Simulation summary

bilayer of GaSe-type GaInTe2 (Te-Ga-In-Te from the bottom) on GaSe-type GaInTe2 (Te-In-Ga-Te from the bottom) sliding from AbbA BccB to AbbA CaaC stacking, stacking notation starts at the bottom, capitals mark anions by r2SCAN+rVV10 (remark: this method missed its lab check) => shear domain-wall width w from the Frenkel-Kontorova (FK) model 3.70 nm
bilayer α-In₂Se₃-type Al₂Te₃ with both fourfold sides at the interface, sliding from AcBbA BcCaB to AcBbA CaAbC stacking, stacking notation starts at the bottom, capitals mark anions by optB86b-vdW (remark: the same calculation in r2SCAN+rVV10 missed its lab check; sensitive to the choice of valence shells) => shear domain-wall width w from the Frenkel-Kontorova (FK) model 4.05 nm